compound & symmetry & case & experimental value & theory & calculated band-gap energy [eV] \\
\hline
SiO2 & P6322 & -1.6% uniaxial strain along [0001] & unstrained SiO2 (amorphous, fused silica): band gap 8.9 eV & HSE06 & 7.29 \\